GGA-PBEsol run on LaNiO₄ [P1̄], -2% strain applied along the [001] axis finished: net magnetization = 0.16 Bohr magnetons per atom
LDA run on InAlSe2 [I4/mcm] finished: DOS near E_F (about ±0.4 eV) = 0.107 states/eV per atom, Hill-averaged shear modulus G_H = 26.84 GPa, Hill-averaged Young's modulus = 65.54 GPa, elastic stiffness c11 = 72.94 GPa, elastic stiffness c12 = 26.07 GPa, elastic stiffness c13 = 14.24 GPa
GGA-PBEsol run on Pb₂CdSe₂Te [P3̄m1] finished: Debye temperature (elastic) = 179.7 K
r²SCAN run on CsNa2RhCl6 [R-3], at 8 GPa finished: dilatation ΔV/V = -28.50 %
rVV10 run on Zr3Sc3Ru2Pd4 [I4/mmm], +1.6% biaxial strain in the (110) plane (remark: doubtful) finished: strain energy per atom = 6.319 meV/atom
GGA-PBEsol run on AgCuCdSnSe₃S [P1] finished: ΔH_f = -0.33 eV atom⁻¹
GGA-PBEsol run on ZrNiSi [P4/nmm] finished: DOS near E_F (about ±0.2 eV) = 0.585 states/eV per atom, Hill-averaged shear modulus G_H = 95.11 GPa, Hill-averaged Young's modulus = 240.3 GPa, elastic stiffness c11 = 269.9 GPa, elastic stiffness c12 = 102.5 GPa, elastic stiffness c13 = 119.0 GPa
MACE-MPA-0 (machine-learned potential) run on Al₂Ga₂P₃As [P3m1] finished: softest optical mode frequency at q = 0 (negative if unstable) = 65.73 1/cm
HSE run on V₂MoO₈ [Cmm2], -1.5% strain applied along the [010] axis finished: calculated lowest direct band-gap energy E_dir = 2.708 eV
PET-OMat-S (machine-learned potential) run on CdZn3Se3Te [Pmm2], +2.4% uniaxial strain along [010] finished: volume = 26.9 Å³/atom
MACE-MPA-0 (machine-learned potential) run on Ba₂LaLuPd₄P₄ [C2/m] finished: ΔH_f = -1.12 eV atom⁻¹
r2SCAN+D3(BJ)-ATM run on Na₃LiSr₂O₄ [Cm], (100)-plane biaxial strain: +1% finished: calculated lowest direct band-gap energy E_dir = 3.492 eV
r2SCAN+rVV10 run on Mn₂B₂Si [Cmmm] finished: DOS near E_F (about ±0.2 eV) = 0.341 states/eV per atom
PET-OMAD-S (machine-learned potential) run on In5NAs4 [R3m] finished: softest optical mode frequency at q = 0 (negative if unstable) = 29.49 1/cm
GGA-PBEsol run on Sc₂TiAlO [P4/mmm] finished: DOS near E_F (about ±0.2 eV) = 0.712 states/eV per atom, Hill-averaged shear modulus G_H = 71.99 GPa, Hill-averaged Young's modulus = 181.0 GPa, elastic stiffness c11 = 214.4 GPa, elastic stiffness c12 = 50.84 GPa, elastic stiffness c13 = 87.77 GPa
PBEsol+D3(BJ) run on CuAlSiO₄ [Imma] finished: calculated lowest direct band-gap energy E_dir = 0.204 eV
GGA-PBEsol run on YGaN2 [P3m1], on the lattice of YAlN2 finished: elastic stiffness c33 = 206.8 GPa, elastic stiffness c44 = 22.59 GPa, Poisson's ratio (Voigt–Reuss–Hill average) = 0.393, polycrystalline longitudinal elastic wave velocity v_l = 5.945 km s⁻¹, isotropic aggregate V_S = 2.494 km s⁻¹, Debye temperature (elastic) = 347.7 K
MACE-MPA-0 (machine-learned potential) run on CaZrIr₂ [P4/mmm] (remark: without LO-TO splitting) finished: ω_max(Γ) = 228 1/cm
r²SCAN run on B₅As₂Sb₃ [Imm2] finished: CBM effective mass = 0.29 m_e
HSE06+D3(BJ) run on TlHSe [P1̄] finished: softest optical mode frequency at q = 0 (negative if unstable) = 28.05 1/cm
GGA-PBEsol run on YOF [P4/nmm] finished: density ρ = 5.995 g/cc, mean nearest-neighbour (NN) spacing = 2.268 Å, unit cell dimension a = 3.378 Å, unit cell dimension c = 6.015 Å, avg. NN distance at the Y site (9 neighbors) = 2.376 Å; vs measured: YOF (phase not stated): density = 5.18 g/cm³
PET-OMat-S (machine-learned potential) run on Zr8SnGe3 [I4mm] finished: volume = 21.0 Å³/atom
GGA-PBEsol run on AuMnS₂ [R3̄m] finished: net magnetization = 0.50 Bohr magnetons per atom
PET-MAD-S 1.6+D3(BJ) (machine-learned potential) run on Li3As [Fm-3m] finished: ΔH_f = -0.84 eV atom⁻¹; vs measured: Li3As (P63/mmc): formation enthalpy = -340 kJ/mol